Computed values

Compound; Case; Theory; Remark; Shortest edge of the pseudocubic cell [Å]; Middle edge of the pseudocubic cell [Å]; Longest edge of the pseudocubic cell [Å]
tetragonal (P42/nmc) ZrO2 with Y on 3.12% of the cation sites and H on 1.56% of the anion sites; stress-free, one quasi-random Zr31YO63H cell; LDA; not checked against measurements; 5.037; 5.037; 5.112